LDA gives Pt2W2S3Se5 (Pm) a formation enthalpy of -0.5 eV atom⁻¹. rev-vdW-DF2 gives Mn2TiTe6 (C2/m) a formation enthalpy of -0.4 eV atom⁻¹.